Computed values

Calculations on Co3Fe2Mn [P4/mmm, No. 123] with r2SCAN yield a density of electronic states g(E) within roughly 0.2 eV on either side of the Fermi level of 0.185 states/eV per atom, a spin polarisation near the Fermi level of 56.80 % and a largest local magnetic moment (spin contribution) of 3.385 Bohr magnetons. With WC, we obtain for CuPdSnZr [F-43m, No. 216] a density of electronic states g(E) within roughly 0.2 eV on either side of the Fermi level of 0.363 states/eV per atom and a mean Fermi velocity ⟨v_F⟩ of 6.319 10⁵ m/s. Calculations on BaCu2SrZn2 [P-3m1, No. 164] with WC (remark: doubtful) yield a density of electronic states g(E) within roughly 0.2 eV on either side of the Fermi level of 0.598 states/eV per atom. Calculations on Pt3In [Cmmm] with HSE06 yield a density of electronic states g(E) within roughly 0.2 eV on either side of the Fermi level of 0.349 states/eV per atom and a mean Fermi velocity ⟨v_F⟩ of 6.107 10⁵ m/s. Calculations on AgCu2Ni [Pmm2, No. 25] with LDA yield a density of electronic states g(E) within roughly 0.2 eV on either side of the Fermi level of 0.464 states/eV per atom and a mean Fermi velocity ⟨v_F⟩ of 5.253 10⁵ m/s. Calculations on AsHfNbP [P-6m2, No. 187] with r2SCAN yield a density of electronic states g(E) within roughly 0.2 eV on either side of the Fermi level of 0.415 states/eV per atom. Calculations on BGa4Sb5 [R3m, No. 160] (on the lattice of Al4BSb5) with HSE06 yield a density of electronic states g(E) within roughly 0.2 eV on either side of the Fermi level of 0.024 states/eV per atom. With HSE06, we obtain for AuPZr2 [Amm2, No. 38] a density of electronic states g(E) within roughly 0.2 eV on either side of the Fermi level of 0.459 states/eV per atom and a mean Fermi velocity ⟨v_F⟩ of 5.134 10⁵ m/s. With r2SCAN, we obtain for AuPd2Sn [P4/mmm] (on the lattice of AuAg2Sn) a density of electronic states g(E) within roughly 0.2 eV on either side of the Fermi level of 0.468 states/eV per atom, a mean Fermi velocity ⟨v_F⟩ of 5.681 10⁵ m/s, a ħω_p (directional average) of 5.308 eV, a basal-plane Drude plasma energy ħω_p of 4.783 eV, a bare c-axis plasma frequency ω_p,c of 6.227 eV and an orientationally averaged ρλ figure of merit of 12.24 10⁻¹⁶ Ω m². Calculations on GaIr2Y2 [Immm, No. 71] with r2SCAN yield a density of electronic states g(E) within roughly 0.2 eV on either side of the Fermi level of 0.507 states/eV per atom. Calculations on Al2CdGaZn [I4mm, No. 107] with PBEsol yield a density of electronic states g(E) within roughly 0.2 eV on either side of the Fermi level of 0.240 states/eV per atom, a ħω_p (directional average) of 7.210 eV, a basal-plane Drude plasma energy ħω_p of 8.134 eV, a bare c-axis plasma frequency ω_p,c of 4.863 eV, an orientationally averaged ρλ figure of merit of 12.02 10⁻¹⁶ Ω m² and a ρλ perpendicular to the c-axis of 9.462 10⁻¹⁶ Ω m². With PBEsol, we obtain for TiO [P-62m] (-1.6% biaxial strain in the (10-10) plane) a density of electronic states g(E) within roughly 0.2 eV on either side of the Fermi level of 0.142 states/eV per atom, a strain energy of 7.802 meV/atom and an average in-plane stress (tensile positive) of -7.895 GPa.